Simulation summary

At the LAK ΔSCF on r2SCAN geometries level, an O atom (neighbours Ga at 1.83 Å (which has 4 O), Ga at 1.86 Å (4 O), In at 2.17 Å (5 O); 2.64 Å from the defect) at an O vacancy (charge 0; the missing O was bonded to 2 In and 2 Ga; nearest metals Ga at 1.5 Å, In at 1.8 Å, In at 2.2 Å, Ga at 2.5 Å and Ga at 3.7 Å) in amorphous indium-gallium oxide (1:2 In:Ga) (remark: not checked against measurements; a learned potential made the glass) shows an O 1s binding energy relative to the average for oxygen in the defect-free film of 0.84 eV.